DFT results

second transition state in the aqueous cleavage of the Ge-N bond of Ge(OH)3-NHGeH3 (a cluster model of germanium oxynitride) by F⁻, 3 further explicit waters, etchant at 1 mol/L, associative path; at this point: H transfer
functional: ωB97M-V/SMD//B3LYP-D4
Ge(central)–N(leaving) Wiberg index: 0.59
charge of the central Ge in Knizia's intrinsic atomic orbital scheme: 1.71 e
IAO charge on the leaving N: -0.96 e

vacuum-separated HfO$_{2}$ (100) slab containing 8 cation planes and constructed from the tetragonal structure (space group P42/nmc), HF adsorbed on both surfaces at 1 per 37 Å² each, indexed to lattice parameters 3.6, 3.6 and 5.2 Å
functional: r²SCAN on r²SCAN+rVV10 geometries
remark: not checked against measurements; it may have no barrier to the lower form; sensitive to the arrangement of H; only metastable
absolute vacuum-level difference between the two surfaces: 0.01 eV

an adlayer of CH3CH(CH2)CH3 on Al/Rh-terminated RhAl(110), 1.01 nm² cell
functional: r²SCAN+rVV10//rev-vdW-DF2
remark: not checked against measurements; a forced packing, past saturation
ΔE$_{f}$ per adsorbate at 6.9 nm^-2 vs. CH$_{4}$(g) and H$_{2}$(g), mean: 4.02 eV

electron-induced loss of a singly charged fluorine cation from gas-phase BFBr leaving neutral BBr and 2 free electrons
functional: B2GP-PLYP-D3(BJ)//ωB97X-D3(BJ)
remark: not checked against measurements
thermochemical threshold at 0 K: 22.94 eV

wurtzite GaN (P63mc), Sb on Ga's site, charge +1, spin 1/2, about C3v symmetry
functional: PBEsol on HSE06 geometries
net spin magnetization summed over all Ga sites: 0.09 electrons
net spin magnetization summed over all N sites: 0.72 electrons
net spin magnetization summed over all Sb sites: 0.18 electrons

chlorine-covered silicon (001) 2×1 surface, reaction SiH4(g) + Cl* → H* + SiH3Cl(g) (exchange with a surface group; the two bonds swap partners) at a surface Ge atom next to Si, 2.36 nm² surface cell
functional: HSE06-D3(BJ)//r²SCAN+rVV10
remark: not checked against measurements; other bonds change too
reaction energy from separated reactants to separated products: -0.20 eV
reaction energy from separated reactants to adsorbed products, before desorption: -0.20 eV

H adatom on the Mo(110) surface with an initial O areal density of 6.2 nm⁻², surface cell area 1.12 nm²
functional: RPBE//rev-vdW-DF2
remark: the same calculation in rev-vdW-DF2 missed its lab check on clean surfaces
E$_{f}$ [reference species: H$_{2}$(g)]: -0.36 eV
coverage-induced change in adsorption energy from the clean surface (positive if weaker): 0.22 eV

clean C54-TiSi$_{2}$(001) slab, C atom (bonded to 2 H and 2 C; one of 2 alike) of intact adsorbed BuSH, surface concentration Γ = 0.64 nm⁻²
functional: r²SCAN ΔSCF on r²SCAN+rVV10 geometries
remark: its lab check passed, but had no case like this; the thin slab distorts; the surface is metastable, as it has a lower form; the hole is probably overscreened in this small cell
E$_{B}$(C 1s) (E$_{F}$ = 0, calibrated to one experimental line): 285.80 eV

Ir(111) with one fcc-bound O atom per four top-layer Ir atoms (2×2 periodicity), F atom (bonded to Ir of the surface) of intact adsorbed ClF3, surface concentration Γ = 0.98 nm⁻²
functional: r²SCAN ΔSCF on r²SCAN+rVV10 geometries
remark: its lab check passed, but had no case like this; partly dissociated, with a bond stretched by over 18%; at best metastable, as a reacted form is lower
E$_{B}$(F 1s) (E$_{F}$ = 0, calibrated to one experimental line): 682.58 eV

[VOCl$_{2}$(H$_{2}$O)$_{3}$] (solvent: water), spin-1/2 octahedral complex
functional: B3LYP-D4/C-PCM with 12 explicit outer waters
average vanadium–chlorine bond length: 2.413 Å
average V–O(oxo) bond length: 1.587 Å
⟨r(V–OH2)⟩: 2.141 Å
number of H-bonds donated to outer-shell waters: 6
number of hydrogen bonds accepted from outer-sphere water molecules: 4

diamond cubic Si, Au$_{\mathrm{Si}}$-In$_{\mathrm{Si}}$ complex, μ$_{tot}$(q = 0) = 2 μB, μ$_{tot}$(q = -1) = 1 μB
functional: HSE06
remark: the spin is unsure; such values missed their lab check
free-to-bound emission linewidth at 0 K (electron capture in charge state 0): 0.10 eV
luminescence band width at 0 K for capture of a hole by the defect with charge -1: 0.10 eV

alpha-Al$_{2}$O$_{3}$, point defect Co$_{\mathrm{Al}}$, charge state 0, orientational average
functional: PBEsol (partly with r²SCAN force constants) + T-matrix and Boltzmann transport
remark: the same calculation in r2SCAN missed its lab check
critical defect density n$_{c}$ for a 10% loss of lattice thermal conductivity (LTC) at 300 K: 1.5e+20 cm⁻³

tetragonal (P42/nmc) ZrO$_{2}$ doped with 6.25 at.% Si (cation basis), coherent with the (111) plane of the polar phase at -1% biaxial strain, in its own most stable orientation, one SQS supercell (Zr$_{30}$Si$_{2}$O$_{64}$)
functional: r²SCAN+rVV10
remark: the tetragonal cell is distorted, and is tetragonal only on average
density: 5.904 g/cm3
effective phonon frequency of the polar modes: 177 1/cm

HfRh3 (Pm-3m), averaged over orientations, single crystal with fully diffuse surfaces
functional: RPBE + a Boltzmann size-effect model
remark: not checked against measurements; its bulk resistivity comes from a calculation that missed its lab check
resistivity of a 5 nm wide square wire at 295 K: 29.0 μΩ·cm
resistivity of a 10 nm wide square wire at 295 K: 21.1 μΩ·cm
resistivity of a 20 nm wide square wire at 295 K: 17.1 μΩ·cm
resistivity of a 50 nm wide square wire at 295 K: 14.8 μΩ·cm

amorphous In-Ga-Zn-O (In:Ga:Zn = 1:1:2), O atom (bonded to 2 In, 1 Ga and 1 Zn; 3.17 Å from the defect) at an O vacancy holding one H (charge +1; as H on metal; the missing O was bonded to 2 In and 2 Zn; nearest metals In at 1.9 Å, Zn at 2.5 Å, In at 2.6 Å, Zn at 3.0 Å and Zn at 3.4 Å)
functional: LAK on r²SCAN geometries
remark: such values missed their lab check; a learned potential made the glass
C_Q(¹⁷O): 3.88 MHz

gaseous Pt(CH3)3Cp
functional: ωB97M-V//PBE0-D3(BJ)
multiplicity of the electronic ground state: 1

Cu substituting for Al at the coincidence interface of Al3Sc(111) with Ta-terminated WC-type TaN(0001), substituting for Al 1.1 Å from the interface plane, one solute atom per 0.87 nm², matched at 1:4 surface cells, rotated by 0°, TaN strained by -1.6% and -1.6%
functional: r2SCAN
remark: not checked against measurements; an idealized interface, with no sites tried inside the TaN
E$_{seg}$ relative to a substitutional site in bulk Al$_{3}$Sc (negative if bound): 0.75 eV

Si nitride Si-N bond cleavage by OH⁻ (SiF$_{3}$-NH$_{2}$ cluster, aqueous phase), associative attack at 1 molar etchant, with 3 more water molecules included explicitly
functional: ωB97M-V/C-PCM//B3LYP-D4
remark: this method missed its lab check; the change with temperature is unreliable; ωB97M-V's Si-N barriers are far below those from measured etch rates
per-bond log10 TST rate (rate in s⁻¹) for 1 M etchant at T = 80 °C: 6.1

ZrO$_{2}$ (polar orthorhombic Pca2₁) doped with Ba on 9.38% of the cation sublattice and charge-balanced by vacancies on 4.69% of O sites, cell and ions relaxed to zero stress, single Zr$_{29}$Ba$_{3}$O$_{61}$ SQS cell, single-domain state, 1 along the long axis, 3 along P measured from the fluorite phase
functional: r²SCAN+rVV10
remark: not checked against measurements; the polar phase is strongly distorted
C11: 278 GPa
C22: 307 GPa
C33: 328 GPa
C23: 112 GPa
C13: 101 GPa
C12: 112 GPa

gaseous ZnBr2, p = 10 Pa, p(N$_{2}$) = 100 Pa
functional: unimolecular rate theory on CCSD(T)//PBE0-D3(BJ)
remark: the same calculation in ωB97M-V missed its lab check on main-group rates
log10 of an upper bound on the summed rates of all one-step unimolecular decomposition channels in s⁻¹ at 100 °C: -41.4
log10 of an upper bound on the summed rates of all one-step unimolecular decomposition channels in s⁻¹ at 200 °C: -30.4
log10 of an upper bound on the summed rates of all one-step unimolecular decomposition channels in s⁻¹ at 300 °C: -23.3
log10 of an upper bound on the summed rates of all one-step unimolecular decomposition channels in s⁻¹ at 400 °C: -18.3

a-InGaZnO$_{4}$ at a low density of 5.24 g/cm³, O atom (bonded to 1 Ga and 2 Zn; 3.02 Å from the defect) at an O vacancy holding two H (charge 0; as two H on metals; the missing O was bonded to 2 Ga and 1 Zn; nearest metals Ga at 1.7 Å, Ga at 1.9 Å, Zn at 3.4 Å, In at 3.9 Å and Ga at 4.1 Å)
functional: r2SCAN
remark: such values missed their lab check; a learned potential made the glass
C_Q(¹⁷O): 4.72 MHz
electric field gradient asymmetry parameter: 0.48

an isolated pair of neutral Ba and Hg atoms, lowest electronic state found, classical scattering by the repulsive part of the potential, by centre-of-mass energy
functional: scalar-relativistic MP2
remark: not checked against measurements
momentum-transfer cross section at 100 eV: 6.10 Å²
momentum-transfer cross section at 300 eV: 3.99 Å²

cubic Dy$_{2}$O$_{3}$, point defect B$_{\mathrm{O}}$
functional: r2SCAN
remark: 4f moments left out
number of unpaired electrons in the -2 charge state: 1
number of unpaired electrons in the -3 charge state: 0.0
m$_{loc}$(B), q = +4, PAW-sphere projection: 0.00 μB
m$_{loc}$(B), q = +2, PAW-sphere projection: 0.03 μB
m$_{loc}$(B), q = 0, PAW-sphere projection: 0.23 μB
m$_{loc}$(B), q = -2, PAW-sphere projection: 0.30 μB

gas-phase reaction SeH(iBu) → SeH2 + Me2C=CH2
functional: ωB97M-V//PBE0-D3(BJ)
remark: not checked against measurements
ΔH^‡(298 K), single step: 272.7 kJ/mol
ΔG‡ (298 K, 1 bar), one step: 268 kJ/mol
ΔG‡ (500 K, 1 bar), one step: 265 kJ/mol
ΔG‡ (700 K, 1 bar), one step: 262 kJ/mol

Al$_{3}$Zr$_{4}$ (P6/mmm)
functional: r²SCAN+rVV10//rev-vdW-DF2
remark: not checked against measurements
Δ$_{f}$G at T = 200 °C within the harmonic approximation: -0.498 eV/atom
Δ$_{f}$G at T = 300 °C within the harmonic approximation: -0.492 eV/atom
Δ$_{f}$G at T = 400 °C within the harmonic approximation: -0.486 eV/atom

gaseous SiMe(SiH3), name: methyl(silyl)silicon
functional: ωB97M-V//ωB97X-D3(BJ)
cation energy change on optimisation from the neutral molecule's geometry: -0.51 eV
energy of the relaxed anion relative to the anion at the neutral geometry: -0.17 eV

(100) surface of δ-ZnCl$_{2}$, reaction Zn* + 2 Cl* → Zn vacancy + ZnCl2(g) at a top Zn atom (originally bonded to 4 Cl), 1.82 nm² surface cell
functional: rev-vdW-DF2//r²SCAN+rVV10
remark: not checked against measurements
E$_{des}$(etch product): 2.22 eV

gaseous VOCl3, name: trichlorooxovanadium
functional: ωB97M-V//ωB97X-D3(BJ)
remark: not checked against measurements
vertical ionization potential: 11.88 eV
adiabatic ionization energy: 11.55 eV

dissociative electron capture by gaseous IF$_{2}$ to give IF + F⁻
functional: B2GP-PLYP-D3(BJ)//ωB97X-D3(BJ)
remark: not checked against measurements
thermochemical threshold at 0 K: -1.30 eV

O_i in a-Ga-Zn-O (Ga:Zn = 2:1), at a site where it rests at charge 0 as a peroxide ion, with O bonded to Ga at 1.92 Å, Zn at 1.96 Å, and O bonded to Ga at 1.87 Å
functional: HSE06 (relaxed in HSE06)
remark: a learned potential made the glass; not checked against measurements, and a related check on crystals missed; one site in one model; a lower form of another sort isn't counted
trap depth E$_{c}$ − E$_{t}$ (-/0): 1.61 eV
trap depth E$_{c}$ − E$_{t}$ (2-/-): 2.11 eV
acceptor ionization energy (-/0): 1.18 eV
trap level E$_{t}$ − E$_{v}$ (2-/-): 0.68 eV

GaSb (F$\bar{4}$3m), Ca substituting for Ga at the (110) antiphase boundary, q = -1
functional: r²SCAN (VASP)
remark: at some site the defect moved away as it relaxed
Bader charge on Ca at the site closest to the fault plane: 1.3 e
distance from Ca on the site closest to the fault plane to its nearest Ga neighbor: 2.809 Å
off-site shift Δr(Ca) at the site closest to the fault: 2.03 Å
net atomic charge of Ca from Bader analysis, far from the fault: 1.4 e
shortest nearest-neighbour distance d(Ca–Sb) at a site remote from the fault: 2.947 Å
off-site shift Δr(Ca) at a site remote from the fault: 0.17 Å

amorphous SiO2 with 4.1 OH per nm², gain peak (mostly the antisymmetric deformation of CH3 bonded to O) in the infrared difference spectrum (after less before, reacting groups only, field normal to the surface, 20 cm-1 line width) of the step O-H* + SiPh(OMe)3 → O-SiPh(OMe)2* + MeOH, 1.5 nm² cell
functional: r²SCAN+rVV10
remark: not checked against measurements; one small patch, and a learned potential made the glass; the product may have lower forms
infrared intensity per cell of a single line as high as the gain peak: 7.3 km/mol